DFT results

Q: What does r2SCAN give for K4RaH6 (potassium radium hydride) [No. 63]?
A: The average electron effective mass is 0.61 m₀.

Q: What does r²SCAN+rVV10 give for C19H19NS [No. 4]?
A: The average electron effective mass is 6.10 m₀.

Task: estimate the r2SCAN result for Eu2MnH6 (europium manganese hydride) [No. 225].
Answer: average electron effective mass 4.60 m₀

Q: What does r²SCAN+rVV10 give for AgKSiAs2 [No. 67]?
A: The average electron effective mass is 0.52 m₀.

Q: What does r²SCAN+U give for BiCr3B4O12 [No. 155]?
A: The average electron effective mass is 3.40 m₀.

Task: estimate the r²SCAN+rVV10 result for Li2NaI2Br [No. 36].
Answer: average electron effective mass 0.38 m₀

Q: What does r²SCAN+rVV10 give for KCaZnBr5 (potassium calcium zinc bromide) [No. 15]?
A: The average electron effective mass is 0.42 m₀.

Task: estimate the r²SCAN+rVV10 result for C11H12OS2 [P-1].
Answer: average electron effective mass 6.10 m₀